Computed values

gaseous NbO2Cl⁻ (doublet, anion of: chlorodioxoniobium) was studied in ωB97X-D3(BJ), where its harmonic frequency 1 of 6 (lowest to highest) equals 94 cm^-1, its harmonic frequency 2 of 6 (lowest to highest) equals 150 cm^-1, its harmonic frequency 3 of 6 (lowest to highest) equals 273 cm^-1, its harmonic frequency 4 of 6 (lowest to highest) equals 376 cm^-1, its harmonic frequency 5 of 6 (lowest to highest) equals 913 cm^-1 and its harmonic frequency 6 of 6 (lowest to highest) equals 968 cm^-1.
Within rev-vdW-DF2, the band of the C-H stretch of CH bonded to three C (one mode per cell) at the reacting site before the step C-H* + HfCl4 → C-HfCl3* + HCl on diamond(111), with one H on each top C atom (0.9 nm² cell) is found to have a harmonic wavenumber of 2838 cm^-1.
A C-on-Si substitution adjacent to a Ge-on-Si substitution (C_Si–Ge_Si) in alpha-quartz silica (space group P3_221, trigonal) (charge +1, C1 symmetry, local vibrational mode: the highest of 2) was studied in PBEsol at r2SCAN's lattice (remark: its lab check passed, but had no case like this), where its harmonic wavenumber equals 1505 cm^-1.
The band of the bend of SiH bonded to two Cl and Si (the lower in wavenumber of 2 such; one mode per cell) at the reacting site after the step SiH2Cl2(g) → SiHCl2* + H* (at the two atoms of one dimer (bare Si and bare Si)) on bare Si(001)-2×1 (2.4 nm² cell) was studied in DFT-PBEsol (remark: the product may have lower forms), where its harmonic wavenumber equals 705 cm^-1.
Within r2SCAN+rVV10, the band of the torsion of SH2 bonded to Zn (2 modes per cell) on zinc-blende ZnS(110), with one H2S for each top Zn, a third of them split into SH and H (1.2 nm² cell) is found to have a harmonic freq. (intensity-weighted avg.) of 331 cm^-1 and a harmonic frequency of the deuterated isotopologue (D replacing H) of 237 cm^-1.
gaseous AlF2Br⁻ (doublet, anion of: bromodifluoroaluminium) was studied in ωB97X-D3(BJ), where its harmonic frequency 1 of 6 (lowest to highest) equals 144 cm^-1, its harmonic frequency 2 of 6 (lowest to highest) equals 171 cm^-1, its harmonic frequency 3 of 6 (lowest to highest) equals 266 cm^-1, its harmonic frequency 4 of 6 (lowest to highest) equals 344 cm^-1, its harmonic frequency 5 of 6 (lowest to highest) equals 680 cm^-1 and its harmonic frequency 6 of 6 (lowest to highest) equals 758 cm^-1.
Within HSE06 at r2SCAN's lattice, a N self-interstitial (N_i) in c-boron nitride (charge -1, D2d symmetry, local vibrational mode: the highest of 2, mainly a stretch of N-N) is found to have a harmonic wavenumber of 1701 cm^-1.
A Si-on-Ga substitution adjacent to an In-site vacancy (Si_Ga–V_In) in IGZO (space group P2/m, monoclinic) (Ga and Zn ordered in rows, charge -2, C1 symmetry, local vibrational mode: the highest of 4, mainly a stretch of O-Si) was studied in RPBE at r2SCAN's lattice (remark: its lab check passed, but had no case like this), where its harmonic wavenumber equals 902 cm^-1.
The band of the O-H stretch of hydrogen-bonded OH2 bonded to Ga (the highest in wavenumber of 5 such; one mode per cell) on GaN(0001) with H2O on one quarter of the topmost Ga atoms and OH on all the others (1.0 nm² cell) was studied in r2SCAN+rVV10 (remark: the slab has an unscreened polarization field), where its harmonic wavenumber equals 3286 cm^-1 and its harmonic frequency of the deuterated isotopologue (D replacing H) equals 2396 cm^-1.
Within DFT-PBEsol, the band of the N-H stretch of hydrogen-bonded NH bonded to two Si (one mode per cell) at the reacting site after the step N-H* + SiH3(NiPr2) → N-SiH3* + HNiPr2 on β-Si3N4(0001) with surface densities of 6.0 nm⁻² for NH2 and 6.0 nm⁻² for NH (1.5 nm² cell) (remark: such values missed their lab check in r2SCAN+rVV10; the product may have lower forms) is found to have a harmonic wavenumber of 3195 cm^-1.
A Ga-on-In substitution adjacent to an O self-interstitial (Ga_In–O_i) in cubic indium oxide (charge +2, C1 symmetry, local vibrational mode: the highest of 2) was studied in DFT (r2SCAN) (remark: its lab check passed, but had no case like this), where its harmonic wavenumber equals 905 cm^-1 and its harmonic vibrational frequency with ¹⁸O substituted for ¹⁶O at the defect O atom equals 878 cm^-1.
A C-on-O substitution adjacent to a Mg-on-Hf substitution (C_O–Mg_Hf) in monoclinic hafnium oxide (charge +2, at a 3-fold site of O, C1 symmetry, local vibrational mode: the highest of 3, mainly a stretch of O-C) was studied in RPBE at r2SCAN's lattice (remark: its lab check passed, but had no case like this), where its harmonic wavenumber equals 1260 cm^-1.
gaseous OsO2Cl⁻ (singlet, anion of: chlorodioxoosmium) was studied in ωB97X-D3(BJ), where its harmonic frequency 1 of 6 (lowest to highest) equals 159 cm^-1, its harmonic frequency 2 of 6 (lowest to highest) equals 217 cm^-1, its harmonic frequency 3 of 6 (lowest to highest) equals 269 cm^-1, its harmonic frequency 4 of 6 (lowest to highest) equals 376 cm^-1, its harmonic frequency 5 of 6 (lowest to highest) equals 945 cm^-1 and its harmonic frequency 6 of 6 (lowest to highest) equals 1045 cm^-1.
Sc on Al's site next to interstitial H in wurtzite AlN (space group P63mc) (charge +1, Cs symmetry, local vibrational mode: the 3rd highest of 3, a bend or wag of H across its bond to N) was studied in RPBE at r2SCAN's lattice, where its harmonic wavenumber equals 947 cm^-1.
A N-on-O substitution adjacent to a Si-on-Zr substitution (N_O–Si_Zr) in monoclinic zirconia (charge +3, at a 3-fold site of O, C1 symmetry, local vibrational mode: the only one) was studied in RPBE at r2SCAN's lattice (remark: its lab check passed, but had no case like this), where its harmonic wavenumber equals 981 cm^-1.
The band of the skeletal bend at S bonded to C and three Mo (mixed with the Mo-S stretch of S bonded to C and three Mo; skeletal bend at Mo bonded to 10 Mo and S; one mode per cell) at the reacting site after the step EtSH → SEt* + H* (EtSH dissociates at a bond to H) on clean Mo(110) (1.1 nm² cell) was studied in rev-vdW-DF2 (remark: such values missed their lab check in r2SCAN+rVV10; the product may have lower forms), where its harmonic wavenumber equals 378 cm^-1.
Within ωB97X-D3(BJ), gaseous InBr2I⁺ (doublet, cation of: dibromoiodoindium) is found to have a harmonic frequency 1 of 6 (lowest to highest) of 42 cm^-1, a harmonic frequency 2 of 6 (lowest to highest) of 64 cm^-1, a harmonic frequency 3 of 6 (lowest to highest) of 96 cm^-1, a harmonic frequency 4 of 6 (lowest to highest) of 162 cm^-1, a harmonic frequency 5 of 6 (lowest to highest) of 230 cm^-1 and a harmonic frequency 6 of 6 (lowest to highest) of 351 cm^-1.
Within RPBE at r2SCAN's lattice, F at an interstitial site adjacent to O at an interstitial site (F_i–O_i) in 4H-silicon carbide (4H polytype, charge +1, Cs symmetry, local vibrational mode: the only one, mainly a stretch of C-O) is found to have a harmonic wavenumber of 1145 cm^-1.
A Ge-on-Ga substitution adjacent to H at an interstitial site (Ge_Ga–H_i) in monoclinic gallium oxide (charge 0, at a 4-fold site of Ga, C1 symmetry, local vibrational mode: the 3rd highest of 3, a bend or wag of H across its bonds to Ge and Ga) was studied in RPBE at r2SCAN's lattice, where its harmonic wavenumber equals 1067 cm^-1.
Within rev-vdW-DF2, the band of the umbrella of CH3 bonded to three Ru (one mode per cell) at the reacting site before the step Me* + H* → CH4 (earlier: CH4 dissociates at a bond to H) on clean Ru(0001) (1.0 nm² cell) (remark: such values missed their lab check in r2SCAN+rVV10) is found to have a harmonic wavenumber of 1177 cm^-1.
gaseous Nb(NH2)⁻ (quartet, anion of: amidoniobium) was studied in ωB97X-D3(BJ), where its harmonic frequency 1 of 6 (lowest to highest) equals 387 cm^-1, its harmonic frequency 2 of 6 (lowest to highest) equals 491 cm^-1, its harmonic frequency 3 of 6 (lowest to highest) equals 584 cm^-1, its harmonic frequency 4 of 6 (lowest to highest) equals 1543 cm^-1, its harmonic frequency 5 of 6 (lowest to highest) equals 3501 cm^-1 and its harmonic frequency 6 of 6 (lowest to highest) equals 3590 cm^-1.
Within DFT (r2SCAN), interstitial H in 2H-WS2 (space group P63/mmc) (2H polytype, at the measured lattice, charge 0, Cs symmetry, local vibrational mode: the 4th highest of 4, mostly of atoms other than the defect's H, in a phonon gap) (remark: its lab check passed, but had no case like this) is found to have a harmonic wavenumber of 240 cm^-1, an ω_harm (defect H → D) of 233 cm^-1 and an ω_harm (³²S → ³⁴S, one atom 1.43 Å from the defect H) of 234 cm^-1.
A vacancy of As next to interstitial H in CuAu-I ordered InGaAs2 (space group P-4m2) (In and Ga in alternate (001) planes (the real alloy is mostly random), charge 0, Cs symmetry, local vibrational mode: the highest of 3, mainly a stretch of Ga-H) was studied in RPBE at r2SCAN's lattice (remark: the structure may be metastable in r2SCAN), where its vibrational wavenumber in the harmonic approximation using a cell with 64 sites and a single k point equals 1752 cm^-1.
The band of the antisymmetric stretch of H bonded to two Ge (one mode per cell) at the reacting site after the step H* + H* → H2(g) (with both atoms from the first of two neighbouring top atoms that aren't dimerised (GeH-H and GeH-H); each site atom also has an outer H) on H-covered Ge(001)-2×1 (2.6 nm² cell) was studied in rev-vdW-DF2 (remark: the product may have lower forms), where its harmonic wavenumber equals 1485 cm^-1.
gaseous YHCl2⁻ (doublet, anion of: dichlorohydridoyttrium) was studied in ωB97X-D3(BJ), where its harmonic frequency 1 of 6 (lowest to highest) equals 72 cm^-1, its harmonic frequency 2 of 6 (lowest to highest) equals 236 cm^-1, its harmonic frequency 3 of 6 (lowest to highest) equals 307 cm^-1, its harmonic frequency 4 of 6 (lowest to highest) equals 311 cm^-1, its harmonic frequency 5 of 6 (lowest to highest) equals 394 cm^-1 and its harmonic frequency 6 of 6 (lowest to highest) equals 1321 cm^-1.
The band of the antisymmetric As-H stretch of AsH2 bonded to Si (one mode per cell) at the reacting site after the step AsH3(g) → AsH2* + H* (at the two atoms of one dimer (bare Si and bare Si)) on clean Si0.5Ge0.5(001)-2×1 (2.5 nm² cell) was studied in r2SCAN+rVV10 (remark: the product may have lower forms), where its harmonic wavenumber equals 2148 cm^-1, its anharmonic wavenumber ν̃_anh (Morse approximation) equals 2068 cm^-1 and its harmonic frequency of the deuterated isotopologue (D replacing H) equals 1529 cm^-1.
Within ωB97X-D3(BJ), gaseous TiH2 (name: titanium dihydride) is found to have a harmonic frequency 1 of 3 (lowest to highest) of 534 cm^-1, a harmonic frequency 2 of 3 (lowest to highest) of 1578 cm^-1 and a harmonic frequency 3 of 3 (lowest to highest) of 1594 cm^-1.